At the a mean-field microkinetic model on RPBE//rev-vdW-DF2 (worse than guessing on published processes) level, thermal ALD of Ru on Ru(0001) from Ru(dmbd)(CO)3, then CH3CH2I, then H2 (doses: 10 Pa for 2 s then 100 Pa for 10 s then 100 Pa for 10 s, with 5 s purges, dmbd: 2,3-dimethylbutadiene) (remark: this model missed its lab check; the model has no sink for the precursor's carbon, so any that stays limits growth; no growth of Ru, with solid C favoured; that may be false, as this functional puts deposition too far uphill; not yet steady) shows a net growth per cycle (GPC) of Ru at 100 °C of 0.00 atoms/nm².